Simulation summary

Q: What does MACE-MPA-0 (machine-learned potential) give for CHfN2Nb2 in No. 107?
A: The Hill-averaged shear modulus G_H is 132.8 GPa, the Young's modulus (Voigt–Reuss–Hill average) is 346.7 GPa, the single-crystal elastic constant C11 is 498.5 GPa, the single-crystal elastic constant C12 is 268.4 GPa, the single-crystal elastic constant C13 is 157.4 GPa and the single-crystal elastic constant C33 is 519.6 GPa.

Task: estimate the PET-OMAD-S (machine-learned potential) result for In3BP4 in P-4m2.
Answer: Hill-averaged shear modulus G_H 36.19 GPa, Young's modulus (Voigt–Reuss–Hill average) 94.06 GPa, single-crystal elastic constant C11 127.6 GPa, single-crystal elastic constant C12 39.77 GPa, single-crystal elastic constant C13 60.10 GPa and single-crystal elastic constant C33 131.7 GPa

Q: What does SevenNet-0+D3(BJ) (machine-learned potential) give for N2S2Sr5 in No. 12?
A: The Hill-averaged shear modulus G_H is 20.06 GPa, the Young's modulus (Voigt–Reuss–Hill average) is 51.92 GPa, the Voigt-Reuss-Hill Poisson ratio ν_VRH is 0.294, the v_L (polycrystal) is 4.172 km/s, the shear sound speed (polycrystalline) is 2.254 km/s and the Debye temperature derived from elastic moduli is 256.9 K.

Q: What does GFN1-xTB (tight binding) give for Ga6P3As2Sb in P3m1?
A: The Hill-averaged shear modulus G_H is 29.76 GPa, the Young's modulus (Voigt–Reuss–Hill average) is 77.08 GPa, the single-crystal elastic constant C11 is 104.2 GPa, the single-crystal elastic constant C12 is 48.32 GPa, the single-crystal elastic constant C13 is 31.72 GPa and the single-crystal elastic constant C33 is 132.8 GPa.